crystal, symmetry, functional, result
ScRhCu2, P63mc, DFT-r2SCAN, volume 15.1 Å³/atom
Au2HgIn, Pmmn, r2SCAN+rVV10, magnetic moment 0.00 μB/atom